Calculated properties

Crystal, Symmetry, System, Functional, Remark, Result
Ga2O3 (amorphous), -, "Ga atom (bonded to 5 O; 3.84 Å from the defect) at an O vacancy (charge +2; the missing O was bonded to 3 Ga; nearest metals Ga at 1.8 Å, Ga at 2.2 Å, Ga at 2.4 Å, Ga at 2.4 Å and Ga at 3.2 Å)", HSE06 on r2SCAN geometries, such values missed their lab check; a learned potential made the glass; includes a lasting rearrangement of the glass, C_Q (e²qQ/h) of ⁷¹Ga 5.9 MHz
low quartz (silicon(IV) oxide), -, "Hf_Si–Va_O pair, charge 0, atom: Si with 3 O at 1.64 to 1.65 Å, 1.5 Å from the defect", r2SCAN, the vacancy's electrons may be shared out unevenly, ground-state partial charge on silicon from Bader analysis 1.99 e; defect-induced change in the Bader charge on silicon -1.24 e
amorphous InZnO_x (In/Zn = 2/1), -, "Zn atom (bonded to 4 O at 1.91 to 2.07 Å), quenched structure 2, no defects", HSE06 on r2SCAN geometries, "such values missed their lab check; a learned potential made the glass; the sign means little, as η is near 1", C_Q(⁶⁷Zn) -28.2 MHz
(CH3)2NNH2(ads) on nitrogen-terminated ε-TaN(10-11), -, -, r2SCAN+rVV10//rev-vdW-DF2, the same calculation in rev-vdW-DF2 missed its lab check, "E_ads (negative if bound) -2.30 eV; ΔE_f (vs. CH4(g), NH3(g), H2(g)) 1.45 eV"
"3-atom W cluster on TiN(111), with a full layer of O in the places of the next N, and H on one O in three", -, "lowest-lying isomer found, unreacted with the support", RPBE, the same calculation in r2SCAN+rVV10 missed its lab check; rests on an intact structure that is metastable against reacting with the surface; an idealized termination; the flat form isn't level, excess energy per atom relative to the bulk metal 3.97 eV; binding energy per atom relative to free atoms (positive = bound) 3.69 eV
zinc-blende AlAs, F-43m, "Bi on As's site, with chemical potentials relative to the elements of 0 eV for Bi and 0 eV for As", r2SCAN with HSE06 band edges, not checked against measurements, formation energy E_f of the defect with charge 0 for a Fermi level at the top of the valence band 1.79 eV; formation energy for E_F in the middle of the band gap 1.79 eV
otherwise H-covered Si(110), -, "reaction SiH4(g) → SiH3* + H* (dissociative adsorption) at two bonded surface atoms (bare Ge and bare Ge), 1.25 nm² cell", transition-state theory on HSE06-D3(BJ)//r2SCAN+rVV10 with a CCSD(T) cluster correction, r2SCAN+rVV10 missed its lab check on barriers, "decadic logarithm of the rate per available site in 1/s, from the gas phase over the barrier, at 1 Torr and 400 °C -1.3; decadic logarithm of the rate per available site in 1/s, from the gas phase over the barrier, at 1 Torr and 600 °C -0.3; decadic logarithm of the rate per available site in 1/s, from the gas phase over the barrier, at 1 Torr and 800 °C 0.3; decadic logarithm of the rate per available site in 1/s, from the gas phase over the barrier, at 1 Torr and 1000 °C 0.8; log10(k/s⁻¹) from the adsorbed state at 400 °C 5.7; log10(k/s⁻¹) from the adsorbed state at 600 °C 7.0"
amorphous Si44N62H26 (a model of SiN:H at 20 at.% H concentration), -, "reaction Si-H + H2 → Si-H + H2 of one molecule with one Si-H bond, one typical 1.48 Å Si–H bond, bonded neighbours: 1 H and 3 N for the target Si, 1 Si for the outgoing H", r2SCAN+rVV10, the glass is a bond-switching model, zero-point vibrational energy correction for the pre-reactive complex with respect to the separated molecule and glass 0.11 eV
aluminium nitride, -, "Va_Al–Va_N pair, charge -1, spin 1/2, about Cs symmetry, nucleus: Al with 4 N at 1.88 to 1.90 Å, 3.02 Å from the atom with the most spin, mean of 2 alike", PBEsol on HSE06 geometries, the isotropic part lacks core polarization, isotropic hyperfine parameter a for ²⁷Al 6.99 MHz; ²⁷Al anisotropic hyperfine constant b (A∥ = a + 2b) 0.47 MHz
amorphous Al2O3 film surface with an areal OH density of 7.2/nm², -, "reaction Mo(CO)6 → Mo(CO)5* + CO at a full inhibitor layer of isopropanol (bound by iPrOH + OH* → C3H7O* + H2O; 3.6 per nm²), less one molecule per cell,, slab cell with a surface area of 1.11 nm²", r2SCAN+rVV10, not checked against measurements; one patch of a glass that a learned potential made; the slab has a lower form, saddle-point energy relative to the isolated reactants 0.95 eV; energy barrier with respect to the adsorbed state 1.65 eV; energy of the adsorbed products relative to the separated reactants 0.58 eV; ΔE_rxn (separated reactants → separated products) 0.67 eV
fluorine-terminated (110) face of rutile TiO2 with 5.2 bridging and 5.2 singly coordinated F per nm², -, "etch step *TiF + *O + HF(g) + HF(g) → *TiF-F + *O-H + HF(g) (HF splitting its H-F bond over TiF and O, with a second HF as the proton's relay), A = 1.15 nm² per surface cell", transition-state theory on rev-vdW-DF2//r2SCAN+rVV10, "not checked against measurements; sensitive to the slab's thickness; the products lie above the transition state; the surface is metastable, as it has a lower form", log10(k/s⁻¹) from the adsorbed state at 25 °C -8.1; log10(k/s⁻¹) from the adsorbed state at 250 °C -0.1; log10(k/s⁻¹) from the adsorbed state at 600 °C 4.0
2H-tungsten(IV) selenide, -, Pb_W defect, HSE06, "spin-orbit coupling matters here, and is left out", acceptor level (0/1-) above E_v 0.61 eV; acceptor level (0/1-) below E_c 0.91 eV; double acceptor level (1-/2-) above E_v 1.13 eV; double acceptor level (1-/2-) below E_c 0.38 eV
reaction Al(acac)Cl2* → Al(acac)Cl* + Cl* on Al-terminated θ-CuAl2(001), -, acac: acetylacetonate, harmonic transition-state theory on RPBE//rev-vdW-DF2, the surface itself rearranges, "log10 k_b (s⁻¹ per site, unit coverages) at 300 °C 9.0"
CH3C adlayer on Si-terminated NiSi2(111), -, lateral cell area: 1.15 nm², rev-vdW-DF2, -, work function Φ at 0.9 nm⁻² 4.59 eV; average QTAIM (Bader) charge per adsorbate at 0.9 nm⁻² -1.37 e
hexagonal elemental ruthenium, "P63/mmc, No. 194", "Si impurity on the (0001) surface, unreconstructed vicinal (01-19) surface, close-packed A-type step (square microfacet), alternating A and B steps, average terrace width 10.5 Å, one Si per 8.1 Å of step length", PBEsol, not checked against measurements, "energetic preference for the best step site over the best terrace site (positive for accumulation at steps) 0.40 eV; shift in step-edge energy per unit length for terrace-to-step transfer of silicon -50 meV/Å; log10 of the step-to-terrace site occupancy ratio (most stable site of each, dilute Boltzmann estimate at 25 °C) 6.8; log10 of the step-to-terrace site occupancy ratio (most stable site of each, dilute Boltzmann estimate at 200 °C) 4.3; log10 of the step-to-terrace site occupancy ratio (most stable site of each, dilute Boltzmann estimate at 400 °C) 3.0"
"amorphous mixed oxide of indium, gallium and zinc in the atomic proportions 3:2:1", -, "In atom (bonded to 6 O at 2.11 to 2.39 Å), quenched structure 2, no defects", r2SCAN, "such values missed their lab check, which had only other elements; a learned potential made the glass", ¹¹⁵In quadrupolar coupling constant C_Q -157 MHz; EFG tensor asymmetry 0.31
wurtzite GaN with Er on 25% of the cation sites, -, "stress-free, one quasi-random Ga36Er12N48 cell", r2SCAN+rVV10, -, "(Z*_11 + Z*_22)/2 of Ga, mean, with axis 3 along c 2.70 e; average Born effective charge of Ga along the c axis 2.78 e; (Z*_11 + Z*_22)/2 of Er, mean, with axis 3 along c 3.00 e; average Born effective charge of Er along the c axis 3.35 e; (Z*_11 + Z*_22)/2 of N, mean, with axis 3 along c -2.77 e; average Born effective charge of N along the c axis -2.92 e"
Heusler AlTaNi2, -, -, r2SCAN, not checked against measurements; the lattice has imaginary phonons at 295 K in one or more functionals, Ni d-state weight in the summed PDOS at E_F 51 %
"amorphous mixed oxide of indium, gallium and zinc in the atomic proportions 4:1:1", -, "In atom (bonded to 5 O at 2.10 to 2.22 Å), quenched structure 4, no defects", LAK on r2SCAN geometries, "such values missed their lab check, which had only other elements; a learned potential made the glass", ¹¹⁵In quadrupolar coupling constant C_Q 327 MHz
gaseous cyclopentanone, -, -, ωB97M-V//ωB97X-D3(BJ), -, energy change on structural relaxation of the cation after vertical ionization -0.09 eV
bare amorphous HfO2 surface, -, "ligand transfer O* + NbF5 → O-NbF4* + F*, which hands F to a top Hf atom (originally bonded to 5 O), A = 1.19 nm² per surface cell", r2SCAN+rVV10, one patch of a glass that a learned potential made, d(F–Hf) of the new bond in the product 1.92 Å; d(Nb–O) of the new bond in the product 1.90 Å
C, Fd-3m, "in shear on (110) along [001], other stresses relaxed", r2SCAN, -, relative volume change at 1.4% shear strain 0.0 %; relative volume change at 3.5% shear strain 0.1 %; relative volume change at 7% shear strain 0.5 %; relative volume change at 10.5% shear strain 1.0 %; relative volume change at 14% shear strain 1.9 %; relative volume change at 17.5% shear strain 3.4 %
Al/Rh-terminated RhAl(110) with adsorbed HCHO, -, -, r2SCAN+rVV10//rev-vdW-DF2, the same calculation in rev-vdW-DF2 missed its lab check on binding energies, Gibbs adsorption energy within the harmonic approximation at 200 °C and 10 Pa -0.10 eV; Gibbs adsorption energy within the harmonic approximation at 300 °C and 10 Pa 0.17 eV; Gibbs adsorption energy within the harmonic approximation at 400 °C and 10 Pa 0.42 eV
reaction PtCl2(CO)2* + Si* → PtCl(CO)2* + SiCl* on Si-terminated PtSi(011) (axes b < a < c), -, -, harmonic transition-state theory on r2SCAN+rVV10//rev-vdW-DF2, the same calculation in rev-vdW-DF2 missed its lab check on barriers; a bond is so stretched that an adsorbate may be little more than its pieces; the saddle has no imaginary mode on a rigid slab, "log10 k_b (s⁻¹ per site, unit coverages) at 300 °C 2.1"
"amorphous mixed oxide of indium, gallium and zinc in the atomic proportions 1:2:1", -, "Ga atom (with a share of the trapped electrons; neighbours O at 1.89, 1.91 and 2.00 Å; nearest metal In at 2.76 Å; 1.65 Å from the defect) at an O vacancy (charge 0; the missing O was bonded to 1 In, 2 Ga and 1 Zn; nearest metals Ga at 1.6 Å, In at 1.7 Å, Ga at 2.5 Å, Zn at 2.6 Å and In at 3.8 Å)", HSE06 on r2SCAN geometries, "such values missed their lab check; a learned potential made the glass; the sign means little, as η is near 1", C_Q (e²qQ/h) of ⁷¹Ga -21.6 MHz; EFG tensor asymmetry 0.98
clean m-ZrO2(-111), -, "surface Zr atom (bonded to 5 O, and to 2 F of the adsorbate; 0.7 Å below the adsorbate-free surface's top heavy atom; one of 2 alike) beside reacted F2 (split into 2 × F (on Zr)), θ = 0.75 nm⁻²", PBEsol ΔSCF on r2SCAN+rVV10 geometries, "its lab check passed, but had no case like this; other products may be lower; less sure for a transition metal in a compound", ΔBE(Zr 3d5/2) vs. the substrate peak 0.53 eV
Mn on Zr's site in free-standing monolayer 1T-ZrSe2, -, -, HSE06, "such sites, shapes and spins missed their lab check", net spin magnetic moment (q = -2) 5 μ_B; nearest-neighbor Mn–Se distance in charge state -2 2.75 Å; Q_B(Mn) at q = -2 1.19 e
SiH4* + I* -> SiH3* + HI* on Cu (111), -, -, optB88-vdW//rev-vdW-DF2, not checked against measurements, reaction energy for separately adsorbed reactants and products 1.09 eV
pristine Si(001)(2×1), -, "band of the Si-Si stretch of SiH2 bonded to two Si (mixed with the motion of the slab's own bonds; the higher in wavenumber of 2 such; one mode per cell) at the reacting site after the step SiH2(g) → SiH2* (at the two atoms of one dimer (bare Si and bare Si)), A_cell = 2.4 nm²", rev-vdW-DF2, the product may have lower forms, mean bond distance of the stretching bonds 2.337 Å
vacuum-separated Hf0.5Zr0.5O2 (111) slab containing 3 cation layers and constructed from the monoclinic structure (space group P21/c), -, "ordered in alternate Hf and Zr planes, lattice relaxed in the film plane, areas from the initial cut, zero adsorbate coverage", one-shot HSE06 on r2SCAN+rVV10 orbitals and geometries, not checked against measurements; the k-mesh can miss a band edge, mean IE of the two faces 7.97 eV; electron affinity χ (two-surface average) 2.34 eV; calculated energy band gap (counting any surface states) 5.63 eV
gas-phase reaction AlMe2Cl + HF → AlMe2F + HCl, -, -, ωB97M-V//PBE0-D3(BJ), -, "heat of reaction at 298 K (ΔH, negative if exothermic) -22.7 kJ mol⁻¹; reaction Gibbs free energy at 298 K and 1 bar -25 kJ mol⁻¹; reaction Gibbs free energy at 500 K and 1 bar -27 kJ mol⁻¹; reaction Gibbs free energy at 700 K and 1 bar -29 kJ mol⁻¹"
4H-carborundum, "P63mc, No. 186", "Er_Si defect, Wyckoff 2a site with 4 C neighbours, mean distance 1.88 Å, chemical potentials set to the elemental phases", HSE06, the guest's 4f shell is frozen; not checked against measurements, formation energy for E_F in the middle of the band gap 3.37 eV; favoured charge state with the Fermi energy at the middle of the band gap -1 e; formation energy E_f of the defect with charge +1 for a Fermi level at the top of the valence band 4.01 eV; formation energy E_f of the defect with charge 0 for a Fermi level at the top of the valence band 4.23 eV; formation energy E_f of the defect with charge -1 for a Fermi level at the top of the valence band 4.94 eV